Computed values

According to HSE06, gold at an interstitial site in hexagonal gallium nitride (charge 0, spin 1/2, about C1 symmetry, nucleus: N with 4 Ga at 1.90 to 1.96 Å, 1.9 Å from the atom with the most spin) has a ¹⁴N principal hyperfine coupling constant (smallest in magnitude) of 22.9 MHz, an intermediate-magnitude principal value of the ¹⁴N hyperfine tensor of 23.1 MHz, a largest-magnitude principal component of the nitrogen-14 hyperfine interaction of 33.5 MHz and a core contribution to A_iso(¹⁴N) of -3.02 MHz.

According to HSE06, the complex formed by a nitrogen monovacancy and gallium incorporated on the aluminum sublattice in wurtzite aluminum nitride (charge +2, spin 1/2, about Cs symmetry, nucleus: N with 4 Al at 1.84 to 1.92 Å, 3.71 Å from the atom with the most spin, mean of 2 alike) has a ¹⁴N principal hyperfine coupling constant (smallest in magnitude) of 3.21 MHz, an intermediate-magnitude principal value of the ¹⁴N hyperfine tensor of 3.27 MHz, a largest-magnitude principal component of the nitrogen-14 hyperfine interaction of 7.97 MHz and a core contribution to A_iso(¹⁴N) of -1.40 MHz.

According to HSE06, Be on B's site next to interstitial H in BN (F-43m) (charge -1, spin 1/2, about C3v symmetry, nucleus: N with 4 B at 1.56 to 1.58 Å, 3.09 Å from the atom with the most spin, mean of 3 alike) (remark: this charge is never the stable one) has a ¹⁴N principal hyperfine coupling constant (smallest in magnitude) of 7.78 MHz, an intermediate-magnitude principal value of the ¹⁴N hyperfine tensor of 7.78 MHz, a largest-magnitude principal component of the nitrogen-14 hyperfine interaction of 8.40 MHz and a core contribution to A_iso(¹⁴N) of 0.12 MHz.